* Gd2S3-type Sc2O3 (100), 5.6 Å slab: LDA ionisation energy 6.90 eV
* Sr6Pt2Au (space group P-31m), (10-10) surface, 12.9 Å film: r2SCAN surface formation energy 0.66 J/m^2
* R-Nb2O5, Se_O (next to 3 Nb), 1-in-30 replacement: HSE06 per-atom volume change ΔV/V_0 1.530 %
* RbFeS2 (001) (space group C2/c, #15), 9.5 Å slab: LDA total magnetic moment per atom 0.50 μB/atom